Computed values

r2SCAN run on Pu2Au3Al4Si2 in Cmmm, no. 65 finished: minimum Si–Si interatomic distance = 2.41 angstrom, nearest-neighbour Au–Si distance = 2.43 angstrom, nearest-neighbour Au–Al distance = 2.56 angstrom, nearest-neighbour Pu–Si distance = 3.10 angstrom
r2SCAN run on Rb3InO3 in C2/m, no. 12 finished: nearest-neighbour In–O distance = 2.04 angstrom, nearest-neighbour Rb–O distance = 2.66 angstrom
r²SCAN+U run on BaFe2O4 in P6_322, no. 182 finished: nearest-neighbour Fe–O distance = 1.84 angstrom, nearest-neighbour Ba–O distance = 2.87 angstrom
r²SCAN+rVV10 run on CsBe2SbCl8 in R-3, no. 148 finished: nearest-neighbour Be–Cl distance = 1.93 angstrom, nearest-neighbour Sb–Cl distance = 2.67 angstrom, nearest-neighbour Cs–Cl distance = 3.58 angstrom
r²SCAN+rVV10 run on C5H12N2O in C2/c, no. 15 finished: nearest-neighbour C–H distance = 1.08 angstrom, nearest-neighbour C–O distance = 1.24 angstrom, nearest-neighbour C–N distance = 1.37 angstrom
r2SCAN run on Zr3RhIr2 in Immm, no. 71 finished: nearest-neighbour Zr–Ir distance = 2.73 angstrom, nearest-neighbour Zr–Rh distance = 2.73 angstrom
r2SCAN run on MnNi4Cu in P2_1/m, no. 11 finished: minimum Ni–Ni interatomic distance = 2.43 angstrom, nearest-neighbour Ni–Cu distance = 2.47 angstrom, nearest-neighbour Mn–Ni distance = 2.50 angstrom
r2SCAN run on AcAlSeO6 in P312, no. 149 finished: nearest-neighbour Se–O distance = 1.81 angstrom, nearest-neighbour Al–O distance = 1.90 angstrom, nearest-neighbour Ac–O distance = 2.52 angstrom
r2SCAN run on NiIr in Cm, no. 8 finished: nearest-neighbour Ni–Ir distance = 2.54 angstrom
r2SCAN run on Ga2CrNpO8 in Cmmm, no. 65 finished: nearest-neighbour Cr–O distance = 1.88 angstrom, nearest-neighbour Ga–O distance = 1.96 angstrom, nearest-neighbour Np–O distance = 2.02 angstrom
r2SCAN run on BaSb2B2O7 in R32, no. 155 finished: nearest-neighbour B–O distance = 1.46 angstrom, nearest-neighbour Sb–O distance = 1.95 angstrom, nearest-neighbour Ba–O distance = 2.82 angstrom
r2SCAN run on W3Mo4 in I4/mmm finished: minimum Mo–Mo interatomic distance = 2.73 angstrom, nearest-neighbour W–Mo distance = 2.74 angstrom